Simulation summary

ordered BiSbTe1.5S1.5 (Cm) / PBE+D3(BJ) / mixing energy relative to BiSbTe3 and BiSbS3 in the R3m structure 33.45 meV/atom